Calculated properties

CsNd12Co12Si12 (space group Cmmm) by r²SCAN+rVV10 → density 5.86 g cm⁻³, energy relative to the most stable decomposition products 40 meV/atom, Fermi-level density of states 0.24 per eV per atom
Sc2GaAlO6 (space group P21/c), (11-2) surface by r2SCAN meta-GGA → γ_surf 1.53 J/m²
Sn3Sb2Te3 (space group Pmn21) by r²SCAN+rVV10 (remark: without spin-orbit coupling) → calculated bandgap 0.05 eV
ordered Hg0.5Cd1.5Ta2O7 (space group Pmna) by HSE06 hybrid DFT → calculated bandgap 3.15 eV